Computed values

1. Ru(EtCp)2 adsorbed on Ru(10-15): rev-vdW-DF2 longest C-H bond length within the adsorbate 1.17 Å
2. MoO$_2$(CH$_3$)Br adsorbate on Mo(111): rev-vdW-DF2 longest C-H bond length within the adsorbate 1.12 Å, longest Mo-O bond length within the adsorbate 2.04 Å
3. WO(CH$_3$)Cl$_3$ adsorbate on W(110): rev-vdW-DF2 (remark: some starts fell apart, so it may be short-lived) longest C-H bond length within the adsorbate 1.17 Å, longest W-Cl bond length within the adsorbate 2.55 Å, W-O bond length within the adsorbate 2.12 Å